Calculated properties

Task: estimate the r²SCAN result for an O atom (bonded to 3 In and 1 Zn at 2.08 to 2.37 Å) in amorphous In-Zn oxide (In:Zn = 5:1) (defect-free, quenched sample 1) (remark: such values missed their lab check; a learned potential made the glass).
Answer: ¹⁷O quadrupolar coupling constant C_Q 1.28 MHz and asymmetry ηQ of the quadrupole coupling tensor 0.87

Task: estimate the r²SCAN result for an O atom (bonded to 3 Ga; 2.71 Å from the defect) at an O vacancy holding two H (charge +2; as one H on metal and a hydroxyl; the missing O was bonded to 3 Ga; nearest metals Ga at 1.8 Å, Ga at 1.9 Å, Ga at 2.2 Å, Ga at 3.4 Å and Ga at 3.7 Å) in amorphous GaZnO_x (Ga/Zn = 5/1) (remark: such values missed their lab check; a learned potential made the glass).
Answer: ¹⁷O quadrupolar coupling constant C_Q 5.64 MHz and asymmetry ηQ of the quadrupole coupling tensor 0.37

Task: estimate the LAK on r2SCAN geometries result for an O atom (bonded to 2 Ga and 1 Zn; 3.44 Å from the defect) at interstitial H (charge -1; as a hydroxyl; nearest metals Zn at 2.4 Å, Zn at 2.5 Å, Zn at 2.8 Å, In at 2.9 Å and Ga at 2.9 Å) in amorphous In-Ga-Zn-O (In:Ga:Zn = 1:3:2) (remark: such values missed their lab check; a learned potential made the glass; metals trap two of the electrons, and in HSE06 such forms are almost never as stable as charge +1).
Answer: ¹⁷O quadrupolar coupling constant C_Q 4.72 MHz

Task: estimate the HSE06 on r2SCAN geometries result for an O atom (bonded to 2 In and 1 Zn; 3.02 Å from the defect) at an O vacancy (charge 0; the missing O was bonded to 2 In and 1 Ga; nearest metals In at 1.5 Å, In at 2.0 Å, Ga at 2.9 Å, Ga at 3.2 Å and In at 3.2 Å) in a-InGaZnO4 (low density, 5.53 g/cc) (remark: such values missed their lab check; a learned potential made the glass).
Answer: ¹⁷O quadrupolar coupling constant C_Q 5.43 MHz

Task: estimate the LAK on r2SCAN geometries result for an O atom (bonded to 4 In; 3.16 Å from the defect) at interstitial H (charge -1; as H on metal; nearest metals In at 1.8 Å, In at 1.9 Å, Ga at 2.8 Å, Ga at 3.2 Å and In at 3.5 Å) in amorphous InGaO_x (In/Ga = 3/1) (remark: such values missed their lab check; a learned potential made the glass; usually not the lowest form at this charge).
Answer: ¹⁷O quadrupolar coupling constant C_Q 2.90 MHz

Q: What does r2SCAN with semicore states give for an O atom (bonded to 4 In at 2.12 to 2.37 Å) in amorphous In-Ga-Zn-O (In:Ga:Zn = 3:1:1) (non-defective cell, melt-quench realization 1) (remark: such values missed their lab check; a learned potential made the glass)?
A: The ¹⁷O quadrupolar coupling constant C_Q is -2.71 MHz.

Q: What does HSE06 on r2SCAN geometries give for an O atom (bonded to 1 Ga and 2 Zn; to 1 In, 1 Ga and 1 Zn without the defect; 3.96 Å from the defect) at an O vacancy (charge +2; the missing O was bonded to 1 In, 1 Ga and 2 Zn; nearest metals Ga at 1.9 Å, In at 2.4 Å, Zn at 2.4 Å, Zn at 2.9 Å and Zn at 3.0 Å) in amorphous In-Ga-Zn oxide (In:Ga:Zn = 3:1:2) (remark: such values missed their lab check; a learned potential made the glass; includes a lasting rearrangement of the glass)?
A: The ¹⁷O quadrupolar coupling constant C_Q is 3.45 MHz.

Task: estimate the r²SCAN result for an O atom (bonded to 1 In, 2 Ga and 1 Zn; 3.52 Å from the defect) at interstitial H (charge +1; as a hydroxyl; nearest metals Zn at 2.5 Å, Ga at 2.5 Å, In at 2.6 Å, Ga at 2.7 Å and In at 2.8 Å) in amorphous In-Ga-Zn oxide (In:Ga:Zn = 2:1:1) (remark: such values missed their lab check; a learned potential made the glass).
Answer: ¹⁷O quadrupolar coupling constant C_Q -3.75 MHz and asymmetry ηQ of the quadrupole coupling tensor 0.61

Task: estimate the LAK on r2SCAN geometries result for an O atom (bonded to 3 Ga; 1.58 Å from the defect) at interstitial H (charge -1; as a hydroxyl; nearest metals Ga at 2.6 Å, Ga at 2.6 Å, Ga at 2.8 Å, Ga at 2.8 Å and Ga at 2.9 Å) in amorphous Ga2O3 (remark: such values missed their lab check; a learned potential made the glass; metals trap two of the electrons, and in HSE06 such forms are almost never as stable as charge +1).
Answer: ¹⁷O quadrupolar coupling constant C_Q 3.20 MHz

Task: estimate the LAK on r2SCAN geometries result for an O atom (bonded to 2 In and 2 Zn; 3.02 Å from the defect) at an O vacancy holding one H (charge -1; as H on metal; the missing O was bonded to 1 In, 1 Ga and 1 Zn; nearest metals Ga at 1.8 Å, Zn at 2.0 Å, In at 2.5 Å, Zn at 3.0 Å and Zn at 3.3 Å) in amorphous In-Ga-Zn-O (In:Ga:Zn = 2:1:2) (remark: such values missed their lab check; a learned potential made the glass; it may ionize in a larger cell; metals trap two of the electrons, and in HSE06 such forms are almost never as stable as charge +1; includes a lasting rearrangement of the glass).
Answer: ¹⁷O quadrupolar coupling constant C_Q 2.63 MHz

Q: What does HSE06 on r2SCAN geometries give for an O atom (bonded to 4 Zn; 3.33 Å from the defect) at an O vacancy (charge 0; the missing O was bonded to 1 In and 3 Zn; nearest metals Zn at 1.4 Å, Zn at 1.8 Å, In at 2.0 Å, Zn at 2.5 Å and Zn at 3.1 Å) in amorphous InZnO_x (In/Zn = 1/3) (remark: such values missed their lab check; a learned potential made the glass; the structure isn't a minimum in HSE06)?
A: The ¹⁷O quadrupolar coupling constant C_Q is -2.34 MHz.

Q: What does HSE06 on r2SCAN geometries give for an O atom (bonded to 1 In and 3 Ga; 3.98 Å from the defect) at an O vacancy (charge 0; the missing O was bonded to 2 In and 1 Ga; nearest metals In at 1.5 Å, In at 1.8 Å, Ga at 1.9 Å, Ga at 3.5 Å and In at 3.6 Å) in amorphous InGaO_x (In/Ga = 2/1) (remark: such values missed their lab check; a learned potential made the glass)?
A: The ¹⁷O quadrupolar coupling constant C_Q is 2.48 MHz.

Task: estimate the r2SCAN with semicore states result for an O atom (bonded to 2 Ga and 1 Zn at 1.84 to 2.06 Å) in amorphous GaZnO_x (Ga/Zn = 1/1) (non-defective cell, melt-quench realization 2) (remark: such values missed their lab check; a learned potential made the glass).
Answer: ¹⁷O quadrupolar coupling constant C_Q -3.10 MHz

Q: What does r²SCAN give for an O atom (neighbours Zn at 2.02 Å (which has 4 O), In at 2.08 Å (5 O), In at 2.12 Å (5 O), In at 2.32 Å (6 O); 2.94 Å from the defect) at an O vacancy holding one H (charge +1; as H on metal; the missing O was bonded to 4 In; nearest metals In at 2.1 Å, In at 2.2 Å, In at 2.8 Å, Zn at 3.2 Å and In at 3.2 Å) in amorphous InZnO_x (In/Zn = 1/1) (remark: such values missed their lab check; a learned potential made the glass; includes a lasting rearrangement of the glass)?
A: The ¹⁷O quadrupolar coupling constant C_Q is -2.39 MHz and the asymmetry ηQ of the quadrupole coupling tensor is 0.58.

Task: estimate the LAK on r2SCAN geometries result for an O atom (bonded to 2 In and 1 Ga at 1.84 to 2.13 Å) in amorphous In-Ga-Zn-O (In:Ga:Zn = 2:2:1) (non-defective cell, melt-quench realization 3) (remark: such values missed their lab check; a learned potential made the glass).
Answer: ¹⁷O quadrupolar coupling constant C_Q 3.47 MHz

Task: estimate the HSE06 on r2SCAN geometries result for an O atom (neighbours Zn at 1.91 Å (which has 3 O), Ga at 2.00 Å (5 O), In at 2.20 Å (7 O), In at 2.55 Å (5 O); 2.71 Å from the defect) at an O vacancy holding one H (charge -1; as H on metal; the missing O was bonded to 3 In; nearest metals In at 1.9 Å, In at 2.2 Å, In at 2.4 Å, In at 2.5 Å and Ga at 3.6 Å) in amorphous In-Ga-Zn-O (In:Ga:Zn = 5:1:6) (remark: such values missed their lab check; a learned potential made the glass; it may ionize in a larger cell; metals trap two of the electrons, and in HSE06 such forms are almost never as stable as charge +1; includes a lasting rearrangement of the glass).
Answer: ¹⁷O quadrupolar coupling constant C_Q -2.13 MHz and asymmetry ηQ of the quadrupole coupling tensor 0.37

Q: What does HSE06 on r2SCAN geometries give for an O atom (bonded to 4 In; 3.12 Å from the defect) at an O vacancy holding two H (charge 0; as two H on metals; the missing O was bonded to 4 In; nearest metals In at 2.1 Å, In at 2.4 Å, In at 2.7 Å, In at 2.8 Å and In at 3.5 Å) in amorphous In2O3 (remark: such values missed their lab check; a learned potential made the glass; includes a lasting rearrangement of the glass)?
A: The ¹⁷O quadrupolar coupling constant C_Q is 2.05 MHz.

Q: What does r²SCAN give for an O atom (bonded to 3 In at 2.07 to 2.11 Å) in amorphous InZnO_x (In/Zn = 2/1) (non-defective cell, melt-quench realization 2) (remark: such values missed their lab check; a learned potential made the glass)?
A: The ¹⁷O quadrupolar coupling constant C_Q is 2.65 MHz and the asymmetry ηQ of the quadrupole coupling tensor is 0.53.

Task: estimate the HSE06 on r2SCAN geometries result for an O atom (bonded to 4 In; 3.50 Å from the defect) at interstitial H (charge -1; as a hydroxyl; nearest metals Zn at 2.4 Å, In at 2.4 Å, In at 2.8 Å, Zn at 3.0 Å and In at 3.0 Å) in amorphous In-Zn oxide (In:Zn = 1:2) (remark: such values missed their lab check; a learned potential made the glass; it may ionize in a larger cell; metals trap two of the electrons, and in HSE06 such forms are almost never as stable as charge +1).
Answer: ¹⁷O quadrupolar coupling constant C_Q -2.43 MHz

Q: What does r²SCAN give for an O atom (bonded to 1 Ga and 3 Zn; to 1 In, 1 Ga and 2 Zn without the defect; 3.53 Å from the defect) at interstitial H (charge +1; as a hydroxyl; nearest metals Zn at 2.3 Å, Zn at 2.4 Å, Zn at 2.4 Å, Zn at 2.6 Å and Zn at 2.7 Å) in amorphous In-Ga-Zn oxide (In:Ga:Zn = 1:1:4) (remark: such values missed their lab check; a learned potential made the glass; includes a lasting rearrangement of the glass)?
A: The ¹⁷O quadrupolar coupling constant C_Q is 3.28 MHz and the asymmetry ηQ of the quadrupole coupling tensor is 0.81.

Q: What does HSE06 on r2SCAN geometries give for an O atom (bonded to 1 Ga and 2 Zn; 3.39 Å from the defect) at an O vacancy holding two H (charge 0; as two H on metals; the missing O was bonded to 3 Ga; nearest metals Ga at 1.6 Å, Ga at 2.2 Å, Ga at 3.1 Å, Zn at 3.2 Å and Ga at 3.3 Å) in amorphous GaZnO_x (Ga/Zn = 2/1) (remark: such values missed their lab check; a learned potential made the glass)?
A: The ¹⁷O quadrupolar coupling constant C_Q is 2.98 MHz.

Q: What does LAK on r2SCAN geometries give for an O atom (bonded to 2 Ga and 1 Zn; 3.85 Å from the defect) at an O vacancy holding two H (charge 0; as two H on metals; the missing O was bonded to 1 In and 2 Ga; nearest metals Ga at 1.8 Å, In at 2.1 Å, Ga at 2.5 Å, Zn at 3.3 Å and Ga at 3.4 Å) in amorphous In-Ga-Zn-O (In:Ga:Zn = 2:3:1) (remark: such values missed their lab check; a learned potential made the glass)?
A: The ¹⁷O quadrupolar coupling constant C_Q is 5.05 MHz.

Task: estimate the r²SCAN result for an O atom (bonded to 2 Ga and 1 Zn; 3.73 Å from the defect) at an O vacancy (charge 0; the missing O was bonded to 1 In and 1 Ga; nearest metals Ga at 1.6 Å, In at 1.7 Å, Ga at 2.8 Å, Zn at 3.0 Å and Ga at 3.7 Å) in amorphous In-Ga-Zn-O (In:Ga:Zn = 1:4:1) (remark: such values missed their lab check; a learned potential made the glass).
Answer: ¹⁷O quadrupolar coupling constant C_Q 4.82 MHz and asymmetry ηQ of the quadrupole coupling tensor 0.56

Q: What does r²SCAN give for an O atom (bonded to 1 In, 1 Ga and 1 Zn; 3.23 Å from the defect) at an O vacancy (charge 0; the missing O was bonded to 1 In, 1 Ga and 1 Zn; nearest metals Ga at 1.4 Å, In at 1.8 Å, Zn at 2.4 Å, Zn at 3.2 Å and Zn at 3.3 Å) in amorphous In-Ga-Zn oxide (In:Ga:Zn = 1:1:2) (remark: such values missed their lab check; a learned potential made the glass)?
A: The ¹⁷O quadrupolar coupling constant C_Q is 5.49 MHz and the asymmetry ηQ of the quadrupole coupling tensor is 0.65.

Task: estimate the r²SCAN result for an O atom (bonded to 1 In and 2 Ga; 3.42 Å from the defect) at interstitial H (charge +1; as a hydroxyl; nearest metals Ga at 2.4 Å, In at 2.5 Å, Ga at 2.6 Å, In at 2.7 Å and Ga at 2.8 Å) in amorphous InGaO_x (In/Ga = 1/2) (remark: such values missed their lab check; a learned potential made the glass).
Answer: ¹⁷O quadrupolar coupling constant C_Q 4.91 MHz and asymmetry ηQ of the quadrupole coupling tensor 0.33

Q: What does HSE06 on r2SCAN geometries give for an O atom (bonded to 3 In; 3.04 Å from the defect) at an O vacancy (charge 0; the missing O was bonded to 1 In, 1 Ga and 1 Zn; nearest metals Ga at 1.5 Å, Zn at 1.6 Å, In at 2.1 Å, In at 3.2 Å and In at 3.4 Å) in amorphous In-Ga-Zn oxide (In:Ga:Zn = 4:2:3) (remark: such values missed their lab check; a learned potential made the glass)?
A: The ¹⁷O quadrupolar coupling constant C_Q is -3.81 MHz.

Q: What does r²SCAN give for an O atom (bonded to 2 In and 2 Ga; 3.62 Å from the defect) at interstitial H (charge -1; as a hydroxyl; nearest metals Ga at 2.4 Å, Ga at 2.4 Å, Ga at 2.6 Å, In at 2.9 Å and In at 3.1 Å) in amorphous InGaO_x (In/Ga = 1/1) (remark: such values missed their lab check; a learned potential made the glass; it may ionize in a larger cell; metals trap two of the electrons, and in HSE06 such forms are almost never as stable as charge +1; includes a lasting rearrangement of the glass)?
A: The ¹⁷O quadrupolar coupling constant C_Q is 0.73 MHz and the asymmetry ηQ of the quadrupole coupling tensor is 0.79.